Formula; Case; Functional; Remark; Common logarithm of the forward reaction rate coefficient (per second, from the adsorbed state) at 250 °C
a-HfO2 (6.7 OH/nm²); reaction O-H* + MoOF4 → O-MoF4(OH)*, 1.19 nm² cell, gas at 10 Pa; transition-state theory on HSE06-D3(BJ)//r2SCAN+rVV10; "r2SCAN+rVV10 missed its lab check on sticking probabilities; a higher saddle may lie on the way; includes a rearrangement of the surface; one patch of a glass that a learned potential made; other bonds change too; the adsorbed molecule has a nearly broken bond; the saddle may be that of another motion; with estimated vibrations"; 0.1
β-Si3N4(0001) with surface group densities of 6.0 nm⁻² (OH) and 6.0 nm⁻² (NH); reaction N-H* + Hf(NO3)4 → N-Hf(NO3)3* + HNO3, 1.50 nm² cell, gas at 10 Pa; transition-state theory on rev-vdW-DF2//r2SCAN+rVV10; "this method missed its lab check on sticking probabilities; includes a surface proton's move; other bonds change too; the slab has a lower form; with estimated vibrations"; -7.6
a-SiO2 (4.1 OH/nm²); "reaction [C11H19O2]* + HfCp(NMe2)3 → NMe2* + [C11H19O2]Hf(C5H5)(NMe2)2 (HfCp(NMe2)3 = (cyclopentadienyl)tris(dimethylamido)hafnium) at a full inhibitor layer of 2,2,6,6-tetramethyl-3,5-heptanedione (enol) (bound by Hthd + OH* → C11H19O2* + H2O; 1.4 per nm²), 1.45 nm² cell, gas at 10 Pa"; transition-state theory on HSE06-D3(BJ)//r2SCAN+rVV10; "not checked against measurements; from a constrained structure, not a true saddle; one patch of a glass that a learned potential made; the reference layer relaxed to a lower form; the slab has a lower form; with estimated vibrations"; -34.0
pristine W(110); reaction H2 → H* + H*, 1.13 nm² cell, gas at 10 Pa; transition-state theory on optB88-vdW//r2SCAN+rVV10; "r2SCAN+rVV10 missed its lab check on barriers; the adsorbed molecule has a nearly broken bond"; 12.9
a-Al2O3 (7.2 OH/nm²); "reaction Mo(MeCp)(CO)2(NO) → Mo(MeCp)(CO)(NO)* + CO (Mo(MeCp)(CO)2(NO) = dicarbonyl(methylcyclopentadienyl)(nitrosyl)molybdenum) at a full inhibitor layer of acetic acid (bound by AcOH + OH* → C2H3O2* + H2O; 5.4 per nm²), less one molecule per cell,, 1.11 nm² cell, gas at 10 Pa"; transition-state theory on rev-vdW-DF2//r2SCAN+rVV10; "not checked against measurements; one patch of a glass that a learned potential made; the reference layer relaxed to a lower form; the slab has a lower form; with estimated vibrations"; -19.4
pristine Ru(0001); "reaction [C6H13S]* + Hf(NMe2)4 → NMe2* + [C6H13S]Hf(NMe2)3 (Hf(NMe2)4 = tetrakis(dimethylamido)hafnium) at a full inhibitor layer of hexanethiol (bound by HexSH → C6H13S* + ½ H2; 5.7 per nm²), less one molecule per cell,, 1.57 nm² cell, gas at 10 Pa"; transition-state theory on optB88-vdW//r2SCAN+rVV10; "not checked against measurements; from a constrained structure, not a true saddle; with estimated vibrations"; -39.6